[RPA@r2SCAN] rutile VO2 (P42/mnm): energy relative to the fluorite structure = -267.8 meV/atom
[HSE06+D3] CTe2 (Pbcn), +1.6% (001) biaxial strain: volume = 39 Å³ per atom